First-principles data

compound; system; method; remark; E_⊥ in the film (normal to the film plane, negative if opposing P) [MV/cm]
TiN/Al0.67Sc0.33N/TiN stack in short circuit ((0001)-oriented wurtzite film, Ti-terminated (111) electrodes); 8 cation planes thick, ordered alloy with zigzag chains of the rarer cation, at +2% biaxial strain, rock-salt TiN strained to fit the film, abrupt single-domain model; TASK on r²SCAN+rVV10 geometries; not checked against measurements; 6.8